r²SCAN run on SiC (space group F-43m), Ti on Si's site at the Si core of the 30° Shockley partial, Burgers vector 1/6⟨112⟩, line along ⟨110⟩, glide plane (111), core structure: glide set, with its core atoms paired along the line, one defect per 12.3 Å of line (remark: this method missed its lab check in Si) finished: binding energy to the dislocation (positive if they attract, Fermi level 0.49 eV above the valence band) = 0.68 eV, binding energy to the dislocation (positive if they attract, Fermi level 1.72 eV above the valence band) = 0.64 eV
dielectric-dependent r²SCAN hybrid on r²SCAN geometries run on Si (space group Fd-3m), interstitial Zr at the 30° Shockley partial, Burgers vector 1/6⟨112⟩, line along ⟨110⟩, glide plane (111), core structure: glide set, with its core atoms paired along the line, one defect per 15.4 Å of line (remark: the same calculation in r2SCAN missed its lab check) finished: binding energy to the dislocation (positive if they attract, charge +1) = 0.76 eV